{"formula": "copper zinc telluride (CuZnTe2)", "sg": "P3m1", "case": "(11-20) slab, d_slab = 4.1 Å", "xc": "DFT-PBEsol", "E_surf [J/m2]": 0.38}
{"formula": "BiSO (100) surface", "sg": "I4/mmm", "case": "d_slab = 7.8 Å", "xc": "MACE-MPA-0 (machine-learned potential)", "E_surf [J/m2]": 0.44}
{"formula": "intermetallic TiNbAl (11-20) surface", "sg": "P63/mmc", "case": "d_slab = 9.2 Å", "xc": "WC", "remark": "doubtful: it includes the strain energy of another functional's geometry", "E_surf [J/m2]": 2.27}
{"formula": "CaLa2Zn", "sg": "Immm", "case": "(010) surface, 10.8 Å film", "xc": "mBEEF", "remark": "doubtful: it includes the strain energy of another functional's geometry", "E_surf [J/m2]": 0.60}
{"formula": "intermetallic Au3Ag (11-20) surface", "sg": "P-6m2", "case": "d_slab = 7.1 Å", "xc": "DFT (LDA)", "remark": "doubtful: it includes the strain energy of another functional's geometry", "E_surf [J/m2]": 1.66}
{"formula": "lanthanum rhodium aluminum germanide (La2RhAl4Ge2)", "sg": "I4/mmm", "case": "(100) slab, d_slab = 8.5 Å", "xc": "N12", "remark": "doubtful: it includes the strain energy of another functional's geometry", "E_surf [J/m2]": 1.34}
{"formula": "VNi5", "sg": "Cmmm", "case": "(100) surface, 5.2 Å film", "xc": "PET-OMat-S (machine-learned potential)", "E_surf [J/m2]": 2.62}
{"formula": "intermetallic La3Y2 (10-11) surface", "sg": "R-3m", "case": "d_slab = 9.3 Å", "xc": "r2SCAN+SOC", "E_surf [J/m2]": 0.96}
{"formula": "ordered InP0.5As0.5 (11-20) surface", "sg": "P-6m2", "case": "d_slab = 9.7 Å", "xc": "DFT-PBEsol", "E_surf [J/m2]": 0.64}
{"formula": "Y4CN", "sg": "Imma", "case": "(110) surface, 10.0 Å film", "xc": "MACE-MPA-0 (machine-learned potential)", "E_surf [J/m2]": 0.91}
{"formula": "orthorhombic CoSe2", "sg": "Pnnm", "case": "(010) surface, 17.2 Å film", "xc": "BEEF-vdW", "E_surf [J/m2]": 0.41}
{"formula": "scandium cobalt silicide (Sc2CoSi2)", "sg": "P4/mbm", "case": "(100) slab, d_slab = 12.2 Å", "xc": "DFT-PBEsol", "E_surf [J/m2]": 1.95}
{"formula": "CaPd2GeSi (100) surface", "sg": "I4mm", "case": "d_slab = 4.2 Å", "xc": "HSEsol+SOC", "remark": "doubtful: it includes the strain energy of another functional's geometry", "E_surf [J/m2]": 1.21}
{"formula": "Ag2CdSiS4 (100) surface", "sg": "I-42m", "case": "d_slab = 13.8 Å", "xc": "DFT (LDA)", "remark": "doubtful: it includes the strain energy of another functional's geometry", "E_surf [J/m2]": 0.83}
{"formula": "CrRh", "sg": "P4/mmm", "case": "(110) surface, 9.2 Å film", "xc": "DFT-HSE06", "remark": "doubtful: it includes the strain energy of another functional's geometry", "E_surf [J/m2]": -1.40}
{"formula": "MgCu4P2", "sg": "P42/mnm", "case": "(001) surface, 5.6 Å film", "xc": "MACE-MPA-0 (machine-learned potential)", "E_surf [J/m2]": 0.79}
{"formula": "lapieite (CuNiSbS3)", "case": "(001) slab, d_slab = 12.1 Å", "xc": "SOGGA", "remark": "doubtful: it includes the strain energy of another functional's geometry", "E_surf [J/m2]": 0.35}
{"formula": "intermetallic Ta6Ru5Rh (100) surface", "sg": "C2/m", "case": "d_slab = 18.7 Å", "xc": "vdW-DF3-opt1", "remark": "doubtful: it includes the strain energy of another functional's geometry", "E_surf [J/m2]": 3.10}
{"formula": "yttrium scandium antimonide (YScSb)", "sg": "P4/nmm", "case": "(100) slab, d_slab = 4.3 Å", "xc": "HSE03", "remark": "doubtful: it includes the strain energy of another functional's geometry", "E_surf [J/m2]": 1.19}
{"formula": "intermetallic MgSnBi2 (110) surface", "sg": "I-42d", "case": "d_slab = 7.1 Å", "xc": "DFT-r2SCAN", "E_surf [J/m2]": 0.41}
{"formula": "zirconium titanium nitride (ZrTiN)", "sg": "C2/m", "case": "(001) slab, d_slab = 14.8 Å", "xc": "r2SCAN+SOC", "remark": "doubtful: it includes the strain energy of another functional's geometry", "E_surf [J/m2]": 1.84}
{"formula": "intermetallic Nb5AlSn2 (101) surface", "sg": "I4/mcm", "case": "d_slab = 6.9 Å", "xc": "DFT-r2SCAN", "E_surf [J/m2]": 2.01}
{"formula": "Ag2CdSiS3Se (010) surface", "sg": "Cm", "case": "d_slab = 3.9 Å", "xc": "WC", "remark": "doubtful: it includes the strain energy of another functional's geometry", "E_surf [J/m2]": 0.44}
{"formula": "intermetallic La2Zn2In (100) surface", "sg": "P4/mbm", "case": "d_slab = 14.4 Å", "xc": "DFT-r2SCAN", "E_surf [J/m2]": 0.97}
{"formula": "intermetallic VPd2Cu (110) surface", "sg": "P4/mmm", "case": "d_slab = 7.7 Å", "xc": "DFT-PBEsol", "E_surf [J/m2]": 2.12}
{"formula": "intermetallic Mg3Y2Au4 (11-20) surface", "sg": "P-3m1", "case": "d_slab = 9.5 Å", "xc": "DFT-PBEsol", "E_surf [J/m2]": 1.09}
{"formula": "sodium copper fluoride (NaCuF3)", "sg": "Pnma", "case": "(001) slab, d_slab = 5.4 Å", "xc": "SevenNet-0+D3(BJ) (machine-learned potential)", "E_surf [J/m2]": 0.45}
{"formula": "sodium tantalum sulfide (Na3TaS4)", "sg": "I-42m", "case": "(100) slab, d_slab = 6.2 Å", "xc": "SevenNet-0 (machine-learned potential)", "E_surf [J/m2]": 0.20}
{"formula": "calcium yttrium silver sulfide (CaYAgS3)", "sg": "P21/m", "case": "(100) slab, d_slab = 7.3 Å", "xc": "HISS", "remark": "doubtful: it includes the strain energy of another functional's geometry", "E_surf [J/m2]": 0.93}
{"formula": "calcium gold copper germanide (CaAuCuGe2)", "sg": "I-4m2", "case": "(100) slab, d_slab = 8.5 Å", "xc": "PET-OMAD-S (machine-learned potential)", "E_surf [J/m2]": 0.90}
{"formula": "intermetallic CaMgIn (100) surface", "sg": "P4/nmm", "case": "d_slab = 8.9 Å", "xc": "r2SCAN+SOC", "E_surf [J/m2]": 0.80}
{"formula": "intermetallic LiBaBi (100) surface", "sg": "P4/nmm", "case": "d_slab = 14.9 Å", "xc": "WC", "remark": "doubtful: it includes the strain energy of another functional's geometry", "E_surf [J/m2]": 0.70}